Ag2UW2O10 (space group Pnma, orthorhombic)
functional: r²SCAN
bulk modulus B0: 86 GPa

LaB2C2 (space group P4/mbm)
functional: PBEsol
bulk modulus B0: 173 GPa